Calculated properties

Compound, System, Theory, Result
activated complex in the gas-phase reaction between CH3CH2SH and SiCl(OSiH3)3 yielding HCl and Si(OSiH3)3(SCH2CH3), singlet path; second reactant: a molecular model of a chloride; surface modeled: silica, ωB97X-D3(BJ), forming Si–S bond length 2.24 Å; Mayer bond order between the bond-forming Si and S atoms 0.80
gaseous Si(SH)3⁺, "singlet, cation of: tris(sulfanyl)silicon", ωB97X-D3(BJ), r(Si-S) (center to ligand) 2.044 Å; S-Si-S bond angle 120 deg